First-principles data

crystal	system	functional	remark	result
a-Al₂O₃ functionalized with OH at 7.2 groups/nm²	Mo atom (in a molecule with no bond to the surface; bonded to 12 C) of intact adsorbed Mo(C6H6)2, coverage 0.90 per nm²	PBEsol ΔSCF on r2SCAN+rVV10 geometries	not checked against measurements; one small patch, and a learned potential made the glass; the surface is metastable, as it has a lower form; less sure for a transition metal in a compound	core-level Mo 3d5/2 binding-energy shift (relative to Mo bonded to 12 C in gaseous Mo(C6H6)2) -0.57 eV
bare anatase TiO2(101)	Mo atom (bonded to 6 F, and to O of the surface) of intact adsorbed MoF6, coverage 0.86 per nm²	PBEsol ΔSCF on r2SCAN+rVV10 geometries	not checked against measurements; at best metastable, as a reacted form is lower; less sure, as electrons probably drifted into a level that the hole pulls down; less sure for a transition metal in a compound	core-level Mo 3d5/2 binding-energy shift (relative to Mo bonded to 6 F in gaseous MoF6) -3.24 eV